An In atom (bonded to 5 O; 3.55 Å from the defect) at an O vacancy holding one H (charge -1; as H on metal; the missing O was bonded to 3 In and 1 Zn; nearest metals Ga at 1.6 Å, In at 1.7 Å, In at 2.4 Å, Zn at 3.0 Å and In at 3.6 Å) in a-InGaZnO (In:Ga:Zn = 2:1:1) was studied in HSE06 on r²SCAN geometries (remark: such values missed their lab check, which had only other elements; a learned potential made the glass; metals trap two of the electrons, and in HSE06 such forms are almost never as stable as charge +1), where its indium-115 quadrupolar coupling C_Q equals -143 MHz. Within r²SCAN+rVV10, the reaction Si-H + H2S → Si-SH + H2 of one molecule with one Si-H bond in hydrogenated amorphous silicon carbonitride (a-SiCN:H, 39 at.% H, Si36N22C28H54 cell) (at one 1.49 Å bond picked as typical, with the attacked Si bonded to H at 1.49, N at 1.74, N at 1.75 and C at 1.88 Å, and the leaving H to 1 Si, in the product) (remark: the glass is a bond-switching model) is found to have a Si–S distance (attacked atom to the molecule's S) of 2.16 angstrom. Within RPBE on r²SCAN geometries, Ag on Ta's site in amorphous TaB2 (mean over sites) (remark: not checked against measurements; a learned potential made the glass; some hops differ from the host atom's; sites were chosen for an easy hop of the host's atom) is found to have a binding energy with an adjacent tantalum vacancy, positive when binding is favorable of 0.48 eV. Within PBEsol, antimony-doped HfO2, monoclinic P21/c polymorph, 18.8% cation-site substitution, 4.69% of O sites vacant as compensation (stress-free, one quasi-random Hf26Sb6O61 cell) (remark: not checked against measurements) is found to have a ⟨ε∞⟩ of 5.32. gaseous GeOBr2 (name: dibromooxogermanium) was studied in ωB97M-V//ωB97X-D3(BJ), where its Br 4p character of the excess-electron orbital in the relaxed anion equals 31 %, its Ge 4s character of the excess-electron orbital in the relaxed anion equals 24 %, its O 2p character of the excess-electron orbital in the relaxed anion equals 24 %, its Ge 4p character of the excess-electron orbital in the relaxed anion equals 17 %, its proportion of the additional electron's orbital in the relaxed negative ion not described by the free atoms' occupied shells equals 5 % and its RMS radius of the excess-electron orbital in the relaxed anion equals 2.1 angstrom. the V_O+H complex in a-GaZnO with Ga:Zn = 1:1 was studied in DD-PBE0 (remark: a learned potential made the glass; not checked against measurements; leaves out levels buried in the valence band; some of its traps are shallow in r2SCAN, and may ionise in a larger cell), where its σ of the occupied KS defect level over sites, charge -1 equals 0.54 eV. Within rev-vdW-DF2//r²SCAN+rVV10, the reaction RuO4 → RuO3* + O* at a full inhibitor layer of bis(dimethylamino)dimethylsilane (bound by SiMe2(NMe2)2 → SiC6H17N2* + ½ H2; 1.9 per nm²) on bare (0001) face of ruthenium (1.57 nm² cell) (remark: not checked against measurements; other bonds change too; the inhibitors move aside, over an unknown barrier) is found to have a reaction energy from the separated reactants to the adsorbed products of -5.01 eV. The band of the antisymmetric Ge-H stretch of GeH3 bonded to Ge (2 modes per cell) at the reacting site after the step GeH4(g) → GeH3* + H* (at the two atoms of one dimer (bare Si and bare Ge)) on otherwise H-covered Si(001)-2×1 (2.4 nm² cell) was studied in rev-vdW-DF2 (remark: not checked against measurements; the product may have lower forms), where its infrared intensity I⊥ (per cell, field perpendicular to the surface plane) equals 14 km/mol. Within r2SCAN, a Zn atom (neighbours O at 1.93, 1.94 and 1.97 Å; H at 1.70 and 1.83 Å; nearest metal Zn at 2.65 Å; 1.7 Å from the defect) at an O vacancy holding two H (charge +1; as two H on metals; the missing O was bonded to 1 In and 3 Zn; nearest metals Zn at 1.8 Å, Zn at 1.9 Å, Zn at 2.1 Å, In at 2.6 Å and Ga at 3.2 Å) in a-InGaZnO (In:Ga:Zn = 1:1:4) (remark: a learned potential made the glass; the isotropic part lacks core polarization; this form is never the stable one in HSE06) is found to have a ⁶⁷Zn isotropic hyperfine parameter A_iso of -50.3 MHz, a smallest-magnitude principal value of the ⁶⁷Zn hyperfine tensor of -36.7 MHz, an intermediate-magnitude principal value of the ⁶⁷Zn hyperfine tensor of -48.2 MHz and a largest-magnitude ⁶⁷Zn A-tensor principal component of -65.9 MHz. Within optB86b-vdW on r²SCAN geometries, interstitial molybdenum in Si3 Ti5 [P63/mcm] (remark: not checked against measurements; a lower, disordered structure isn't counted; it pushes an atom of Si off its site) is found to have a dissolution energy of Mo, referenced to bulk Mo of 2.44 eV. An In atom (bonded to 5 O; to 6 O without the defect; 2.37 Å from the defect) at an O vacancy holding one H (charge +1; as H on metal; the missing O was bonded to 3 In and 1 Ga; nearest metals Ga at 1.8 Å, In at 2.4 Å, In at 2.5 Å, In at 2.5 Å and Ga at 3.6 Å) in a-InGaZnO (In:Ga:Zn = 2:1:2) was studied in r2SCAN (remark: such values missed their lab check, which had only other elements; a learned potential made the glass), where its indium-115 quadrupolar coupling C_Q equals 115 MHz and its quadrupolar asymmetry equals 0.77. Within ωB97M-V/SMD//B3LYP-D4, the aqueous cleavage of the Si-O bond of Si(C3H7)(OH)2-OSiH3 (a cluster model of a low-k film or a silane's monolayer) by F⁻ (3 further explicit waters, etchant at 1 mol/L, associative path) (remark: this method missed its lab check) is found to have an electronic part (gas phase) of the Gibbs activation barrier at 25 °C of -87.0 kJ/mol, an implicit-solvent correction to the activation free energy at 25 °C of 70.1 kJ/mol, a zero-point correction to the Gibbs free energy barrier at 25 °C of 17.4 kJ/mol, a thermal enthalpy term ΔH‡_therm of the Gibbs energy of activation at 25 °C of -6.5 kJ/mol and an entropic component of the activation free energy (−TΔS, 25 °C) of 71.8 kJ/mol. Within r²SCAN-D4//ωB97X-D3(BJ), gaseous CoCl2(NMe3) (name: dichloro(trimethylamine)cobalt) (remark: not checked against measurements; a ground state's spin is unsure) is found to have an adiabatic ionization energy (cation is a weakly bound complex of fragments) of 8.61 eV. Within LAK on r²SCAN geometries, an O atom (bonded to 1 In and 2 Ga at 1.84 to 2.10 Å) (the lower in coupling of 2 such) in amorphous In-Ga oxide (In:Ga = 1:5) (defect-free, quenched sample 2) (remark: such values missed their lab check; a learned potential made the glass) is found to have a ¹⁷O quadrupolar coupling constant C_Q of 2.73 MHz. Within PBEsol, a two-dimensional GeSe monolayer with the SnS-type lattice (in a form with the polar displacement turned along the zigzag axis, on the polar form's lattice) (remark: not checked against measurements) is found to have an energy difference ΔE relative to the polar phase of 23.16 meV per 4-atom cell. An In atom (bonded to 5 O; 2.38 Å from the defect) at an O vacancy (charge +2; the missing O was bonded to 3 In; nearest metals In at 2.3 Å, In at 2.4 Å, In at 2.7 Å, Ga at 3.0 Å and Zn at 3.1 Å) in a-InGaZnO (In:Ga:Zn = 4:2:3) was studied in HSE06 on r²SCAN geometries (remark: such values missed their lab check, which had only other elements; a learned potential made the glass; includes a lasting rearrangement of the glass), where its indium-115 quadrupolar coupling C_Q equals 269 MHz.